C dangling bond (backed by three Si, a C adatom over a second-layer C) near the interface of SiO2 on the polar faces of 4H-SiC (model 2), 0.4 Å into a-SiO2 from interface 1 (a-SiO2 on Si-face (0001) 4H-SiC)
functional: TASK
remark: one site in one model; shallow levels aren't counted
stable charge state q at E_F = E_V (4H-SiC): 1 e
most stable charge state when E_F lies at the CBM of 4H-SiC: 0.00 e

carbon dangling bond (three silicon neighbors) with added fluorine near the interface between Al2O3 and the (0001) face of 4H-SiC, in the 4H-SiC, 1.0 Å away from interface 2 with Al2O3, C face (000-1)
functional: HISS
remark: one site in one model; shallow levels aren't counted; a lower structure may be missing; the passivant doesn't stay bonded at the defect; the defect moves or rebonds away from this site
stable charge state q at E_F = E_V (4H-SiC): 0.00 e
most stable charge state when E_F lies at the CBM of 4H-SiC: -2 e